Ta₂Na₂S₅O (I4/mmm, No. 139) by DFT (LDA) (remark: doubtful: the cell and its end members may not have kept one structure) -> energy of mixing ΔE_mix (reference states: NaTaO₃ and NaTaS₃, both in space group Pm-3m) 22.36 meV atom⁻¹